Relaxed structures from a DFT study of the reaction Rh(CH2CHCH2)(CO)2* → Rh(CH2CCH2)(CO)2* + H* on Si-terminated MnP-type RhSi(011) (axes b < a < c) precovered with 3.8 N(CH3)2 per nm²

They can include metastable forms and reference structures, such as a clean host or a free molecule. Learned potentials proposed many of the starting structures, and made any amorphous part.

A slab (C12H36N6Rh48Si48), relaxed in rev-vdW-DF2 with the first 48 atoms held:
150
Lattice="13.2151 0 0 -5.5688 11.9845 0 0 0 25" pbc="T T F"
Si 12.645 1.027 6
Si 5.431 1.414 6
Si 7.949 4.023 6
Si 0.735 4.41 6
Si 3.253 7.019 6
Si 9.255 7.406 6
Si -1.443 10.016 6
Si 4.559 10.403 6
Rh 10.353 0.718 6.726
Rh 1.421 2.201 6.726
Rh 5.657 3.714 6.726
Rh 9.94 5.197 6.726
Rh 0.961 6.71 6.726
Rh 5.244 8.194 6.726
Rh -3.735 9.707 6.726
Rh 0.548 11.19 6.726
Rh 3.475 0.243 6.992
Rh 7.711 1.756 6.992
Rh -1.221 3.239 6.992
Rh 3.015 4.752 6.992
Rh 7.298 6.235 6.992
Rh -1.681 7.748 6.992
Rh 2.602 9.231 6.992
Rh 6.838 10.744 6.992
Si 3.701 2.543 7.718
Si 9.702 2.93 7.718
Si -0.995 5.539 7.718
Si 5.006 5.926 7.718
Si 7.524 8.535 7.718
Si 0.31 8.922 7.718
Si 2.828 11.531 7.718
Si -4.386 11.918 7.718
Si 0.161 2.173 8.795
Si 6.162 2.559 8.795
Si 8.68 5.169 8.795
Si 1.466 5.556 8.795
Si 3.984 8.165 8.795
Si -3.23 8.552 8.795
Si -0.712 11.161 8.795
Si 5.289 11.548 8.795
Rh 6.848 0.35 9.521
Rh 11.084 1.863 9.521
Rh 2.152 3.346 9.521
Rh 6.388 4.859 9.521
Rh -2.544 6.343 9.521
Rh 1.692 7.856 9.521
Rh 5.975 9.339 9.521
Rh -3.004 10.852 9.521
Rh 4.239 1.397 9.71
Rh 8.435 2.936 9.704
Rh -0.466 4.387 9.719
Rh 3.734 5.926 9.72
Rh 8.063 7.386 9.713
Rh -0.959 8.924 9.715
Rh 3.362 10.377 9.719
Rh 7.561 11.907 9.718
Si 9.122 0.712 10.441
Si 1.935 1.077 10.449
Si 4.427 3.721 10.48
Si 10.452 4.091 10.481
Si -0.289 6.718 10.466
Si 5.776 7.067 10.457
Si 8.241 9.691 10.491
Si 1.068 10.055 10.48
Si 5.657 0.414 11.708
Si 11.703 0.781 11.679
Si 0.918 3.436 11.672
Si 6.952 3.832 11.707
Si 9.471 6.422 11.716
Si 2.244 6.801 11.709
Si 4.78 9.408 11.715
Si -2.435 9.774 11.716
Rh 3.329 0.149 12.168
Rh 7.709 1.59 12.152
Rh -1.405 3.159 12.22
Rh 3.02 4.559 12.231
Rh 7.127 6.178 12.206
Rh -1.687 7.558 12.214
Rh 2.434 9.158 12.214
Rh 6.846 10.554 12.221
Rh 0.719 1.133 12.444
Rh 5.018 2.61 12.435
Rh 9.205 4.149 12.446
Rh 0.292 5.608 12.412
Rh 4.51 7.123 12.391
Rh 4.125 11.602 12.424
Rh 8.808 8.609 12.478
Rh -0.166 10.119 12.454
Si 9.903 1.939 13.027
Si 2.728 2.312 13.026
Si 5.237 4.966 13.292
Si -1.972 5.329 13.295
Si 0.496 7.906 13.322
Si 6.498 8.282 13.327
Si -4.165 10.915 13.288
Si 1.843 11.304 13.269
H 1.13 5.598 14.828
H 4.119 7.76 14.776
H 5.26 0.25 14.896
H 7.439 5.538 14.931
H -2.277 9.525 14.924
N 5.472 4.798 15.012
N -2.214 5.384 15.021
H -2.772 7.402 14.972
N 0.809 7.674 15.021
N 6.097 8.466 15.013
N -3.756 11.017 14.985
N 1.735 11.741 14.959
H 0.505 0.66 15.265
H 11.456 3.353 15.315
H 3.782 11.363 15.28
H 3.542 4.048 15.382
C 6.14 0.398 15.54
H 7.965 9.263 15.537
H 0.587 9.704 15.505
C 1.105 6.38 15.606
C 4.795 8.139 15.563
C -2.737 10.222 15.639
H 6.296 1.49 15.655
C 6.746 5.073 15.65
C -2.653 6.586 15.7
C 1.318 0.131 15.789
C 2.937 11.892 15.752
H 8.799 0.975 15.863
C 11.111 4.226 15.887
C 4.48 4.252 15.918
H 2.117 0.871 16.008
H 7.213 4.138 16.025
C 0.769 8.742 15.999
H 4.321 9.037 16.007
C 7.014 8.985 16.007
H -1.937 10.868 16.048
H 2.094 6.396 16.106
H 9.588 6.424 16.203
H 4.83 3.31 16.384
H 10.137 3.979 16.356
H 0.347 6.096 16.361
H 4.873 7.369 16.355
H 6.619 5.756 16.513
H -1.925 6.908 16.471
H 1.728 8.816 16.549
H -3.157 9.637 16.483
H 6.598 9.886 16.5
H 0.353 11.964 16.542
H -1.378 4.413 16.701
H 4.262 4.967 16.736
H -0.032 8.564 16.745
H 7.21 8.232 16.796
H 2.786 11.474 16.766
H -4.647 11.746 16.754
